Q: What does DFT (PBEsol) give for tetragonal Nb3Si2 (niobium silicide) (P4/mbm, #127) (at p = 5 GPa) (remark: doubtful: the average over energy may be far from the value at the Fermi level itself, and can even change the other way)?
A: The density of states within about 0.2 eV of the Fermi energy is 0.692 states/eV per atom.

Task: estimate the DFT (PBEsol) result for tetragonal Ni-Au-In compound NiAu3In (I4mm, #107) (at p = 5 GPa).
Answer: density of states within about 0.2 eV of the Fermi energy 0.499 states/eV per atom

Q: What does LAK give for AlB2-type TiB2 (P6/mmm)?
A: The density of states within about 0.2 eV of the Fermi energy is 0.137 states/eV per atom.

Task: estimate the rev-vdW-DF2 result for monoclinic GeBiSe (C2/m, #12) (using the GeSbSe cell parameters).
Answer: density of states within about 0.2 eV of the Fermi energy 0.148 states/eV per atom

Q: What does LDA (VWN) give for hexagonal WC (P-6m2)?
A: The density of states within about 0.2 eV of the Fermi energy is 0.153 states/eV per atom and the Fermi-surface average of vF is 5.312 10⁵ m/s.

Task: estimate the DFT-LDA result for hexagonal Ti-Pt-Sn compound TiPtSn (P63/mmc, #194).
Answer: density of states within about 0.2 eV of the Fermi energy 0.834 states/eV per atom

Q: What does rev-vdW-DF2 give for monoclinic NbMoWSSe5 (Cm, #8) (biaxial ε∥ = +3.6%, (001) plane)?
A: The density of states within about 0.2 eV of the Fermi energy is 0.357 states/eV per atom, the strain energy is 31.23 meV/atom and the average in-plane stress (σxx + σyy)/2 (tensile > 0) is 6.620 GPa.

Q: What does SCAN+rVV10 give for CuO2F (C2221)?
A: The density of states within about 0.2 eV of the Fermi energy is 0.141 states/eV per atom.

Task: estimate the DFT (PBEsol) result for hexagonal dinickel germanide (Ni2Ge) (P-62m, #189) (biaxial ε∥ = -2%, (0001) plane).
Answer: density of states within about 0.2 eV of the Fermi energy 0.357 states/eV per atom, strain energy 5.336 meV/atom and average in-plane stress (σxx + σyy)/2 (tensile > 0) -3.159 GPa

Q: What does LAK give for Ti3Co4 (I4/mmm) (remark: doubtful)?
A: The density of states within about 0.2 eV of the Fermi energy is 0.466 states/eV per atom, the spin polarisation of the electronic states near the Fermi level is 5.53 % and the largest atomic spin magnetic moment is 1.796 μ_B.

Q: What does HSE06 hybrid DFT give for trigonal B4NAsSb2 (P3m1, #156)?
A: The density of states within about 0.2 eV of the Fermi energy is 0.081 states/eV per atom.

Q: What does TM give for Hf4TiAl3 (Fmmm) (+4.5% biaxial strain in the (001) plane)?
A: The density of states within about 0.2 eV of the Fermi energy is 1.005 states/eV per atom.